Calculated properties

Cu substituting for W at the coincidence interface of tetragonal WSi₂(110) with N-terminated TiN(111), solute coverage 1 atom per 0.71 nm², 4:9 coincidence cell, 0.2° rotation, TiN strained 1.2% and 0.4%; r2SCAN meta-GGA (remark: not checked against measurements; an idealized interface, with no sites tried inside the TiN; the fracture surfaces are metastable); E_seg at the TiN fracture surface vs. a bulk WSi₂ substitutional site (negative = bound): -3.74 eV